{"compound": "monoclinic LaMg3Ga2(001)", "space_group": "C2/m, monoclinic", "method": "r²SCAN", "surface energy per unit area [J/m^2]": 1.01}